orthorhombic NbRu2CN2 [No. 38]; optB86b-vdW; density of states within about 0.2 eV of the Fermi level: 0.609 states/eV per atom
orthorhombic Hf2O [No. 58]; optB86b-vdW; density of states within about 0.2 eV of the Fermi level: 0.311 states/eV per atom
orthorhombic MoP [No. 63], on the lattice of CrP; PBEsol; density of states within about 0.2 eV of the Fermi level: 0.484 states/eV per atom; mean Fermi velocity: 5.857 10⁵ m/s
hexagonal MgCuP [No. 189]; WC; density of states within about 0.2 eV of the Fermi level: 0.034 states/eV per atom
hexagonal WPtCu [No. 187]; BLYP; density of states within about 0.2 eV of the Fermi level: 0.440 states/eV per atom; mean Fermi velocity: 4.925 10⁵ m/s
trigonal Ag3Te2 [No. 164]; rMS-RPBEl; density of states within about 0.2 eV of the Fermi level: 0.407 states/eV per atom
NbSi2 [Cmcm], +2.4% biaxial strain in the (001) plane, other dimensions held; HSE06; density of states within about 0.2 eV of the Fermi level: 0.319 states/eV per atom; energy relative to the unstrained cell: 18.86 meV/atom; mean in-plane stress, positive in tension: 7.825 GPa
orthorhombic TaMnIrNi [No. 47]; optB86b-vdW; density of states within about 0.2 eV of the Fermi level: 0.821 states/eV per atom; mean Fermi velocity: 3.213 10⁵ m/s; spin polarisation near the Fermi level: -17.25 %; largest spin moment on one atom: 2.474 μB